Calculated properties

At the ωB97X-D3(BJ) level, gaseous WF5(OH) (name: pentafluoro(hydroxo)tungsten) shows a zero-point energy of 0.685 eV, a lowest harmonic wavenumber of 116 cm-1 and a highest harmonic wavenumber of 3941 cm-1.
According to ωB97X-D3(BJ), gaseous Rh(MeCp)(cod) (name: (1,5-cyclooctadiene)(methylcyclopentadienyl)rhodium) has a zero-point energy of 8.110 eV.
According to ωB97X-D3(BJ), gaseous SbHBr2⁻ (doublet, anion of: dibromohydridoantimony) has a zero-point energy of 0.197 eV.
According to ωB97X-D3(BJ), gaseous GaCl2(NMe2) (name: dichloro(dimethylamido)gallium) has a zero-point energy of 2.330 eV.
At the ωB97X-D3(BJ) level, gaseous V(NMe2) (name: (dimethylamido)vanadium) shows a zero-point energy of 2.214 eV.
According to ωB97X-D3(BJ), gaseous ZnCl2(C2H4) (name: dichloro(ethylene)zinc) has a zero-point energy of 1.516 eV.
According to ωB97X-D3(BJ), gaseous CuCp⁺ (doublet, cation of: (cyclopentadienyl)copper) has a zero-point energy of 2.190 eV.
According to ωB97X-D3(BJ), gaseous Ir(CO)3 (name: tricarbonyliridium) has a zero-point energy of 0.657 eV, a lowest harmonic wavenumber of 40 cm-1 and a highest harmonic wavenumber of 2199 cm-1.
At the ωB97X-D3(BJ) level, gaseous W(OH)3 (name: trihydroxotungsten) (remark: a ground state's spin is unsure) shows a zero-point energy of 1.087 eV, a lowest harmonic wavenumber of 140 cm-1 and a highest harmonic wavenumber of 3858 cm-1.
According to ωB97X-D3(BJ), gaseous GaCl2⁺ (singlet, cation of: gallium dichloride) has a zero-point energy of 0.080 eV.
According to ωB97X-D3(BJ), gaseous N2F2 (name: difluorodiazene) has a zero-point energy of 0.337 eV.
At the ωB97X-D3(BJ) level, gaseous AlFBr2⁺ (doublet, cation of: dibromofluoroaluminium) shows a zero-point energy of 0.131 eV.
According to ωB97X-D3(BJ), gaseous ZnMe(CH2SiMe3) (name: methyl(trimethylsilylmethyl)zinc) has a zero-point energy of 4.718 eV.
At the ωB97X-D3(BJ) level, gaseous Sn(SMe)4⁺ (doublet, cation of: tetrakis(methanethiolato)tin) shows a zero-point energy of 4.301 eV.
According to ωB97X-D3(BJ), gaseous TeH(SH)⁺ (doublet, cation of: hydrido(sulfanyl)tellurium) has a zero-point energy of 0.452 eV.
According to ωB97X-D3(BJ), gaseous Ga(allyl)Me2 (name: (allyl)dimethylgallium) has a zero-point energy of 3.861 eV.
According to ωB97X-D3(BJ), gaseous GeF4(NMe3)⁻ (doublet, anion of: tetrafluoro(trimethylamine)germanium) has a zero-point energy of 3.544 eV.
At the ωB97X-D3(BJ) level, gaseous PtOCl2⁺ (doublet, cation of: dichlorooxoplatinum) shows a zero-point energy of 0.146 eV.
At the ωB97X-D3(BJ) level, gaseous BMe(OtBu) (name: (tert-butoxo)(methyl)boron) shows a zero-point energy of 4.521 eV.
At the ωB97X-D3(BJ) level, gaseous SnHI3⁺ (doublet, cation of: hydridotriiodotin) shows a zero-point energy of 0.245 eV, a lowest harmonic wavenumber of 50 cm-1 and a highest harmonic wavenumber of 2057 cm-1.
At the ωB97X-D3(BJ) level, gaseous NbO2Br⁻ (doublet, anion of: bromodioxoniobium) shows a zero-point energy of 0.164 eV.
At the ωB97X-D3(BJ) level, gaseous MoCl2(CO)2 (name: dicarbonyldichloromolybdenum) shows a zero-point energy of 0.506 eV, a lowest harmonic wavenumber of 63 cm-1 and a highest harmonic wavenumber of 2143 cm-1.
At the ωB97X-D3(BJ) level, gaseous SnF2(NH2) (name: amidodifluorotin) shows a zero-point energy of 0.780 eV, a lowest harmonic wavenumber of 98 cm-1 and a highest harmonic wavenumber of 3622 cm-1.
At the ωB97X-D3(BJ) level, gaseous MgO⁺ (doublet, cation of: magnesium monoxide) shows a zero-point energy of 0.046 eV and a harmonic wavenumber of 741 cm-1.
At the ωB97X-D3(BJ) level, gaseous POF⁺ (doublet, cation of: fluorooxophosphorus) shows a zero-point energy of 0.156 eV.
At the ωB97X-D3(BJ) level, gaseous GaMe(SH) (name: methyl(sulfanyl)gallium) shows a zero-point energy of 1.220 eV, a lowest harmonic wavenumber of 31 cm-1 and a highest harmonic wavenumber of 3177 cm-1.
According to ωB97X-D3(BJ), gaseous IrF(CO)3 (name: tricarbonylfluoroiridium) has a zero-point energy of 0.752 eV, a lowest harmonic wavenumber of 41 cm-1 and a highest harmonic wavenumber of 2283 cm-1.
According to ωB97X-D3(BJ), gaseous SiMe2(SH)⁺ (singlet, cation of: dimethyl(sulfanyl)silicon) has a zero-point energy of 2.292 eV.
At the ωB97X-D3(BJ) level, gaseous NiS (name: nickel monosulfide) shows a zero-point energy of 0.024 eV and a harmonic wavenumber of 387 cm-1.
At the ωB97X-D3(BJ) level, gaseous ZrCl(NMe2)⁺ (doublet, cation of: chloro(dimethylamido)zirconium) shows a zero-point energy of 2.274 eV.
At the ωB97X-D3(BJ) level, gaseous V(NEtMe)3 (name: tris(ethylmethylamido)vanadium) shows a zero-point energy of 9.042 eV.
According to ωB97X-D3(BJ), gaseous Ti(SH)⁻ (triplet, anion of: (sulfanyl)titanium) has a zero-point energy of 0.210 eV.